DFT results

We ran HSE06 ΔSCF on r2SCAN+rVV10 geometries on a surface Zr atom (bonded to 6 O, and to F of the adsorbate; 1.3 Å below the adsorbate-free surface's top heavy atom; one of 2 alike) beside reacted SiF4 (split into F3Si (on O and Zr) and F (on Zr)) on pristine (-111) facet of m-ZrO<sub>2</sub> (coverage 0.75 per nm²) (remark: its lab check passed, but had no case like this; its calibration, in a metal, may not carry over; other products may be lower; less sure for a transition metal in a compound) and found that its Zr 3d5/2 core ionization energy (relative to the vacuum level of the surface with no adsorbate, calibrated using one experimental peak) is 186.90 eV.